{"compound": "ZrPt5Al", "space_group": "P4/mmm, #123", "system": "(113) facet", "method": "r2SCAN meta-GGA", "surface energy σ [J/m^2]": 2.04}
{"compound": "orthorhombic InS", "system": "(101) facet", "method": "r2SCAN+rVV10", "surface energy σ [J/m^2]": 0.47}
{"compound": "Sc3C2", "space_group": "C2/m, #12", "system": "(10-1) facet", "method": "r2SCAN meta-GGA", "surface energy σ [J/m^2]": 1.38}
{"compound": "YMg3N3", "space_group": "P6_3/mmc, #194", "system": "(20-21) facet", "method": "r2SCAN meta-GGA", "remark": "may be polar", "surface energy σ [J/m^2]": 1.64}
{"compound": "Ti2Ni4Pd5Al", "space_group": "P4/mmm, #123", "system": "(001) facet, no spin", "method": "r2SCAN meta-GGA", "surface energy σ [J/m^2]": 2.02}
{"compound": "In2SnS4", "space_group": "Pnma, #62", "system": "(210) facet", "method": "r2SCAN+rVV10", "surface energy σ [J/m^2]": 0.49}
{"compound": "ReN2H", "space_group": "P63mc", "system": "(0001) surface", "method": "r2SCAN+rVV10", "surface energy σ [J/m^2]": 0.75}
{"compound": "Ge", "space_group": "P4_32_12, #96", "system": "(101) facet", "method": "r2SCAN meta-GGA", "surface energy σ [J/m^2]": 0.78, "experiment": "Ge (Fd-3m): surface energy 1.06 J/m² ({111} implied)"}
{"compound": "Gd7AlV8O32", "space_group": "Fmm2, #42", "system": "(120) facet", "method": "r2SCAN meta-GGA", "surface energy σ [J/m^2]": 0.85}
{"compound": "Bi8PdO8Br12", "space_group": "C2/m", "system": "(001) surface", "method": "r2SCAN+rVV10", "remark": "may be polar", "surface energy σ [J/m^2]": 0.25}
{"compound": "AgCd3InTeSe4", "space_group": "Cm, #8", "system": "(010) facet", "method": "r2SCAN+rVV10", "surface energy σ [J/m^2]": 0.45}
{"compound": "Hf4ZnGa11", "space_group": "P4mm, #99", "system": "(101) facet", "method": "r2SCAN meta-GGA", "surface energy σ [J/m^2]": 1.41}